At the GGA-PBEsol level, OsNa2Se4 (P-62m, #189) (remark: doubtful: it includes the strain energy of another functional's geometry) shows an E_form of -0.3 eV/atom.
At the r²SCAN level, VTaN2 (P-6, #174) shows an E_form of -1.2 eV/atom.